Simulation summary

1. an O vacancy with added 2 H near the interface of amorphous Al2O3 on amorphous InGa3Zn2O8, 0.7 Å into the amorphous Al2O3 from interface 1: HISS (remark: one site in one model; a metastable level in HSE06; includes a wider rearrangement of the stack; the same calculation in HSE06 missed its lab check) transition level above valence band of amorphous InGa3Zn2O8 (+1/0) 2.03 eV